* baddeleyite-type HfO₂, defect pair of Ta substituting for Hf and Zr substituting for Hf, charge -1, spin 1, about C1 symmetry, nucleus: O with 2 Hf at 2.00 to 2.08 Å and 1 Ta at 2.12 Å, 2.12 Å from the atom with the most spin: HSE06 ¹⁷O A-tensor eigenvalue of smallest magnitude 0.06 MHz, oxygen-17 hyperfine interaction tensor eigenvalue with the middle absolute value 3.80 MHz, largest-magnitude principal value of the ¹⁷O hyperfine tensor 6.62 MHz, core correction A1c to the ¹⁷O Fermi-contact hyperfine coupling 0.96 MHz
* alpha-Al₂O₃, defect pair of Ga substituting for Al and the Al vacancy, charge 0, spin 3/2, about C1 symmetry, nucleus: O with 3 Al at 1.87 to 1.94 Å, 3.23 Å from the atom with the most spin: HSE06 (remark: a state with opposed spins is lower; the ground state is unsure) ¹⁷O A-tensor eigenvalue of smallest magnitude 24.3 MHz, oxygen-17 hyperfine interaction tensor eigenvalue with the middle absolute value 24.4 MHz, largest-magnitude principal value of the ¹⁷O hyperfine tensor -97.5 MHz, core correction A1c to the ¹⁷O Fermi-contact hyperfine coupling 34.0 MHz
* baddeleyite (ZrO₂), Mn substituting for Zr, charge -2, spin 5/2, about C1 symmetry, nucleus: O with 2 Zr at 1.98 to 2.07 Å and 1 Mn at 2.12 Å, 2.12 Å from the atom with the most spin: HSE06 ¹⁷O A-tensor eigenvalue of smallest magnitude -6.19 MHz, oxygen-17 hyperfine interaction tensor eigenvalue with the middle absolute value -6.65 MHz, largest-magnitude principal value of the ¹⁷O hyperfine tensor -9.32 MHz, core correction A1c to the ¹⁷O Fermi-contact hyperfine coupling 0.53 MHz
* ordered Hf₀.₅Zr₀.₅O₂ in Pc, No. 7, defect pair of F substituting for O and Si substituting for Hf, polar orthorhombic phase, Hf and Zr in alternate (001) planes, charge 0, spin 1/2, on the O site with 2 Hf and 1 Zr at a mean 2.11 Å, about C1 symmetry, nucleus: O with 1 Si at 1.72 Å, 2 Zr at 2.28 to 2.30 Å and 1 Hf at 2.34 Å, 1.72 Å from the atom with the most spin: HSE06 (remark: this charge is never the stable one) ¹⁷O A-tensor eigenvalue of smallest magnitude -51.2 MHz, oxygen-17 hyperfine interaction tensor eigenvalue with the middle absolute value -51.4 MHz, largest-magnitude principal value of the ¹⁷O hyperfine tensor -75.1 MHz, core correction A1c to the ¹⁷O Fermi-contact hyperfine coupling 5.30 MHz